Calculated properties

[LAK] NaBiSeTe (space group R3m), (11-20) surface, t_film = 4.4 Å (remark: doubtful: it includes the strain energy of another functional's geometry): surface energy = 0.22 J/m2
[r2SCAN] Ta2O5 (space group Cmmm), (010) surface, 13.1 Å film (remark: doubtful: it includes the strain energy of another functional's geometry): surface energy = 0.84 J/m2
[PET-OMAD-S (machine-learned potential)] Pb3S2Se (space group I4/mmm), (110) surface, t_film = 9.1 Å: surface energy = 0.29 J/m2
[PBEsol] orthorhombic NiGe (space group Pnma), (010) surface, 3.5 Å film: surface energy = 1.49 J/m2
[PBEsol] MgYRu (space group Cmcm), (010) surface, 13.6 Å film: surface energy = 1.51 J/m2
[BLYP] orthorhombic tridymite (SiO2) (space group C222_1), (110) surface, t_film = 4.4 Å (remark: doubtful: it includes the strain energy of another functional's geometry): surface energy = 0.64 J/m2 [observed: SiO2 (phase not stated): mean surface energy 0.307 J/m² (silica)]
[rSCAN] ZrSe2 (space group Pca2_1), (100) surface, t_film = 13.3 Å (remark: doubtful: it includes the strain energy of another functional's geometry): surface energy = 0.83 J/m2
[PBEsol] Cr2PAs (space group Pmn2_1), (100) surface, t_film = 9.3 Å (remark: doubtful): surface energy = 2.12 J/m2